Simulation summary

Formula & Symmetry & System & Theory & Remark & Substitution energy [eV] \\
\hline
In7P6Sb & #8 & Mg_In (site 5 of 7), 1 of 21 replaced & r2SCAN+rVV10 & doubtful: it includes the strain energy of another functional's geometry & -0.4 \\
Sc8C3Se3O & #166 & B_C, 1 of 6 replaced & LDA & doubtful: it includes the strain energy of another functional's geometry & 1.2 \\
CuAu2Te4 & #12 & Se_Te (7-fold site), 1 of 16 replaced & optB88-vdW & doubtful: it includes the strain energy of another functional's geometry & 0.0 \\
Cu2CdGeS4 & I-42m & Si substituting for Ge, 1 in 4 & LDA & doubtful: it includes the strain energy of another functional's geometry & -1.0 \\
Ac3O4I & P4/mmm & Te substituting for I, 1 in 4 & LDA & doubtful: it includes the strain energy of another functional's geometry & 2.4 \\
VPd9Al2 & #123 & Co_Pd (site 1 of 4), 1 of 36 replaced & r2SCAN & - & 0.3 \\
La8As3P3N & #166 & O_P, 1 of 6 replaced & LDA & doubtful: it includes the strain energy of another functional's geometry & -2.2 \\
copper(I) gallium oxide & #33 & S_O (site 2 of 2), 1 of 16 replaced & r2SCAN & - & 1.7 \\
CaPt2O4 & P42/mmc & Pb substituting for Pt, 1 in 8 & r2SCAN+rVV10 & - & 0.1 \\
Hf4NiSn & P4/mcc & Ge substituting for Sn, 1 in 4 & r2SCAN+SOC & doubtful: it includes the strain energy of another functional's geometry & -1.0 \\
SrZnSi & #194 & Ge_Si, 1 of 8 replaced & PET-OMat-S (machine-learned potential) & - & -0.3 \\
Pb2As3O6Br & P21/m & Cl substituting for Br, 1 in 4 & r2SCAN+rVV10 & - & -0.1 \\
WZn6 & #225 & Mo_W, 1 of 4 replaced & PET-OMat-S (machine-learned potential) & - & -0.5 \\
Cd2Zn2Se3Te & C2 & As substituting for Te, 1 in 4 & r2SCAN+rVV10 & - & 1.6 \\
cubic diindium trioxide & - & Y_In (site 2 of 2), 1 of 16 replaced & r2SCAN & - & -4.8 \\
CsCl-type VRu & - & As_V, 1 of 16 replaced & PBEsol & - & -0.5 \\
Al6Ge5 & #167 & Mg_Al, 1 of 24 replaced & r2SCAN+D3(BJ)+SOC & doubtful: it includes the strain energy of another functional's geometry & 0.1 \\
wolframite-type nickel(II) molybdate & #13 & Rh_Mo, 1 of 8 replaced & r2SCAN+rVV10 & not the ground state & 6.6 \\
TiTaMo2 & #123 & Ta-site vanadium, 1 of 8 replaced & HSE06 & - & 0.2 \\
YCo2Ga2 & #67 & Ti_Y, 1 of 6 replaced & vdW-DF-cx & doubtful: it includes the strain energy of another functional's geometry & 1.8 \\
CaY2Al9 & #166 & Lu_Y, 1 of 8 replaced & PBEsol & - & 0.2 \\
MnCoGa2 & #139 & Cd_Ga, 1 of 16 replaced & PBEsol & - & 1.3 \\
Heusler MnFe2Si & - & Pb_Mn, 1 of 8 replaced & MS-B86bl & doubtful: it includes the strain energy of another functional's geometry & 3.8 \\
Rb2Pt3Se4 & #69 & Ba_Rb, 1 of 8 replaced & r2SCAN & - & -0.3 \\
Ti10Ga6N & #162 & W_Ti (site 2 of 3), 1 of 20 replaced & MACE-MPA-0 (machine-learned potential) & - & 0.6 \\
TaV2W3 & #123 & Mo_W (next to 8 V and 6 W), 1 of 12 replaced & HSE06 & doubtful: it includes the strain energy of another functional's geometry & 0.0 \\
ScGaAl & #187 & Ge_Ga, 1 of 12 replaced & HSE06 & doubtful & 0.3 \\
alpha-As2Te3 & C2/m & Sc substituting for Te (site 1 of 3), 1 in 18 & MS1 & doubtful: it includes the strain energy of another functional's geometry & -0.7 \\
Y3Cu2Ga9 & #12 & Al_Ga (6-fold site), 1 of 18 replaced & r2SCAN & doubtful: the cells may differ in a second way, such as a distortion that only some of them made, so their differences needn't come from the stated change & -0.1 \\
stannite-type Cu2HgSnSe4 & - & Cr_Cu, 1 of 8 replaced & PBEsol & - & 0.9 \\
Ta4AuSiC2 & #187 & Cu_Au, 1 of 4 replaced & LDA & doubtful: it includes the strain energy of another functional's geometry & 0.9 \\
hexagonal tungsten silicide & #180 & Ti_Si, 1 of 18 replaced & vdW-DF-cx & doubtful: it includes the strain energy of another functional's geometry & 0.1 \\